Calculated properties

With MACE-MPA-0+D3(BJ) (machine-learned potential), we obtain for Al4 Ga3 In1 Sb8 (R3m, rhombohedral) a cell volume per atom of 29 Å³ per atom.